Computed values

Task: estimate the DFT-r2SCAN result for ordered Ta0.75Nb0.25 (No. 63).
Answer: density of states within about 0.2 eV of the Fermi energy 1.252 states/eV per atom

Task: estimate the rVV10 result for Ti3Ni2Zn (No. 123).
Answer: density of states within about 0.2 eV of the Fermi energy 1.361 states/eV per atom

Task: estimate the DFT-PBEsol result for Mg4RuAg3 (No. 123).
Answer: density of states within about 0.2 eV of the Fermi energy 0.571 states/eV per atom

Q: What does DFT-HSE06 give for Cd3NbAu4 (No. 123) (at the lattice parameters of Mg3NbAu4)?
A: The density of states within about 0.2 eV of the Fermi energy is 0.362 states/eV per atom.